PBEsol+SOC predicts that Mn$_{5}$Au$_{7}$ (C2/m) has a mean density of states in a window of roughly ±0.4 eV centred on E$_{F}$ of 0.598 states/eV per atom, a largest single-site spin moment (m$_{max}$) of 3.910 Bohr magnetons and a maximum absolute m$_{orb}$ over all atomic sites of 0.035 Bohr magnetons. DFT-PBEsol gives Ir$_{3}$Fe$_{3}$Pd (Cmcm) (in the Ir$_{3}$Fe$_{3}$Ni lattice) a mean density of states in a window of roughly ±0.4 eV centred on E$_{F}$ of 1.117 states/eV per atom and a largest single-site spin moment (m$_{max}$) of 2.318 Bohr magnetons. DFT (r2SCAN) gives FeCoMn$_{4}$ (P2$_{1}$/m) (remark: doubtful) a mean density of states in a window of roughly ±0.4 eV centred on E$_{F}$ of 0.698 states/eV per atom, a spin polarization near the Fermi level of -24.75 % and a largest single-site spin moment (m$_{max}$) of 3.864 Bohr magnetons. r2SCAN+D3(BJ) gives LaCu$_{3}$O$_{4}$ (Pm$\bar{3}$n) a mean density of states in a window of roughly ±0.4 eV centred on E$_{F}$ of 0.401 states/eV per atom. PBEsol+SOC gives RbMnC$_{3}$N$_{3}$ (Fm$\bar{3}$m) a mean density of states in a window of roughly ±0.4 eV centred on E$_{F}$ of 0.233 states/eV per atom, a largest single-site spin moment (m$_{max}$) of 1.439 Bohr magnetons and a maximum absolute m$_{orb}$ over all atomic sites of 0.039 Bohr magnetons. hybrid DFT (HSE06) predicts that CrZn$_{3}$ (I4/mmm) (spin-unpolarized) has a mean density of states in a window of roughly ±0.4 eV centred on E$_{F}$ of 0.616 states/eV per atom. mBEEF gives L12 LaPd3 (Pm-3m) a mean density of states in a window of roughly ±0.4 eV centred on E$_{F}$ of 0.281 states/eV per atom. optB86b-vdW gives BaLuP$_{2}$O$_{8}$ (P$\bar{3}$m1) (+1% biaxial strain parallel to (0001)) a mean density of states in a window of roughly ±0.4 eV centred on E$_{F}$ of 0.796 states/eV per atom. DFT-PBEsol predicts that Y$_{2}$Cu$_{4}$As$_{5}$ (I4/mmm) has a mean density of states in a window of roughly ±0.4 eV centred on E$_{F}$ of 0.302 states/eV per atom, an arithmetic mean of the Voigt and Reuss shear moduli of 47.59 GPa, an aggregate Young's modulus Y (VRH) of 123.6 GPa, a c$_{11}$ of 175.1 GPa, a c$_{12}$ of 57.80 GPa and a c$_{13}$ of 80.79 GPa. MS1 predicts that Ca$_{2}$CrO$_{4}$ (I4/mmm) (ferromagnetically ordered) has a mean density of states in a window of roughly ±0.4 eV centred on E$_{F}$ of 0.289 states/eV per atom, a spin polarization near the Fermi level of 99.77 % and a largest single-site spin moment (m$_{max}$) of 1.897 Bohr magnetons. BEEF-vdW gives IrCoNi$_{2}$Si$_{8}$ (R$\bar{3}$m) (at 6 GPa) a mean density of states in a window of roughly ±0.4 eV centred on E$_{F}$ of 0.209 states/eV per atom. vdW-DF-cx predicts that IrGe4 (P3121) (-3% biaxial strain in the (0001) plane) has a mean density of states in a window of roughly ±0.4 eV centred on E$_{F}$ of 0.244 states/eV per atom. DFT-PBEsol gives RuPtCuAl$_{3}$ (Cmmm) a mean density of states in a window of roughly ±0.4 eV centred on E$_{F}$ of 0.311 states/eV per atom. SCAN gives Ag$_{7}$Ni$_{2}$Sn$_{2}$Sb (P$\bar{3}$m1) (at 12 GPa) a mean density of states in a window of roughly ±0.4 eV centred on E$_{F}$ of 0.319 states/eV per atom. BEEF-vdW gives Nb$_{3}$SnO$_{6}$ (P6$_{3}$22) (remark: doubtful: the average over energy may be far from the value at the Fermi level itself, and can even change the other way) a mean density of states in a window of roughly ±0.4 eV centred on E$_{F}$ of 0.454 states/eV per atom. DFT (r2SCAN) predicts that MgCd$_{2}$Y$_{3}$Au$_{2}$Ag (Amm2) (Amm2 ordering, 33% unlike pairs) has a mean density of states in a window of roughly ±0.4 eV centred on E$_{F}$ of 0.643 states/eV per atom and a relative energy taking the Amm2 atomic ordering with 67% unlike-species pairs as zero of 5.844 meV atom⁻¹. SCAN gives Hf$_{4}$SnSe$_{8}$Te$_{2}$ (P3m1) a mean density of states in a window of roughly ±0.4 eV centred on E$_{F}$ of 0.134 states/eV per atom. r2SCAN-L gives Sr$_{4}$TiRuO$_{8}$ (Cmmm) a mean density of states in a window of roughly ±0.4 eV centred on E$_{F}$ of 0.231 states/eV per atom, a spin polarization near the Fermi level of -96.58 % and a largest single-site spin moment (m$_{max}$) of 1.371 Bohr magnetons. rev-vdW-DF2 predicts that PtV$_{2}$Se$_{6}$ (C2/m) (spin-unpolarized) has a mean density of states in a window of roughly ±0.4 eV centred on E$_{F}$ of 0.618 states/eV per atom and an energy relative to the ferromagnetically initialized configuration of 3.96 meV per V atom. vdW-DF-cx predicts that LiFeI$_{4}$ (P2/m) (ferromagnetically ordered) has a mean density of states in a window of roughly ±0.4 eV centred on E$_{F}$ of 0.846 states/eV per atom, a spin polarization near the Fermi level of -25.97 % and a largest single-site spin moment (m$_{max}$) of 3.448 Bohr magnetons. PBEsol+SOC predicts that Ni$_{5}$Si (Cmmm) (ferromagnetically ordered) has a mean density of states in a window of roughly ±0.4 eV centred on E$_{F}$ of 1.183 states/eV per atom, a largest single-site spin moment (m$_{max}$) of 0.114 Bohr magnetons and a maximum absolute m$_{orb}$ over all atomic sites of 0.009 Bohr magnetons. DFT-PBEsol predicts that Cu$_{6}$Hf$_{2}$TaAs$_{6}$ (P$\bar{3}$1m) (+3% biaxial strain parallel to (11$\bar{2}$0), zero out-of-plane strain) has a mean density of states in a window of roughly ±0.4 eV centred on E$_{F}$ of 0.385 states/eV per atom, a ΔE vs. the undeformed cell of 24.72 meV atom⁻¹ and a mean in-plane normal stress in the tension-positive convention of 7.569 GPa. DFT (LDA) predicts that ZnHg3P8 (C2/m) (+1.5% biaxial strain in the (100) plane) (remark: doubtful: a label or description may not fit the structure that was computed) has a mean density of states in a window of roughly ±0.4 eV centred on E$_{F}$ of 0.187 states/eV per atom. OFR2 predicts that BaNiSi (P2$_{1}$3) has a mean density of states in a window of roughly ±0.4 eV centred on E$_{F}$ of 0.396 states/eV per atom.